Computed values

compound; space group; functional; result
RaCaSbH; P4/nmm; r2SCAN+rVV10; "calculated density 5.65 g/cm3; energy above the convex hull of competing phases 19 meV/atom; cohesive energy 3.25 eV/atom"
Tl2CuIrCl6; R3; r2SCAN+rVV10; "calculated density 6.12 g/cm3; energy above the convex hull of competing phases 21 meV/atom; cohesive energy 3.36 eV/atom"
Rb2Pd2Pt; P-3m1; r2SCAN meta-GGA; "calculated density 5.12 g/cm3; energy above the convex hull of competing phases 10 meV/atom; cohesive energy 3.17 eV/atom; electronic density of states at the Fermi level N(EF) 0.49 per eV per atom"
Fe2SiP; P21; r2SCAN meta-GGA; "calculated density 6.61 g/cm3; energy above the convex hull of competing phases 119 meV/atom; cohesive energy 4.59 eV/atom; electronic density of states at the Fermi level N(EF) 0.07 per eV per atom"
BaNi2P2; I4/mmm; DFT (PBE); "calculated density 5.67 g/cm3; energy above the convex hull of competing phases -9 meV/atom; cohesive energy 4.48 eV/atom; electronic density of states at the Fermi level N(EF) 0.72 per eV per atom"
KCu4Se3; P4/mmm; DFT (PBE); "calculated density 5.49 g/cm3; cohesive energy 3.21 eV/atom; electronic density of states at the Fermi level N(EF) 0.39 per eV per atom"
Ca4LaO5; I4/m, no. 87; r2SCAN meta-GGA; "calculated density 4.33 g/cm3; energy above the convex hull of competing phases 87 meV/atom; cohesive energy 5.75 eV/atom; electronic density of states at the Fermi level N(EF) 0.20 per eV per atom"
Rh2VTe4; C2/m, no. 12; r2SCAN meta-GGA; "calculated density 7.87 g/cm3; energy above the convex hull of competing phases 21 meV/atom; cohesive energy 4.00 eV/atom; electronic density of states at the Fermi level N(EF) 0.39 per eV per atom"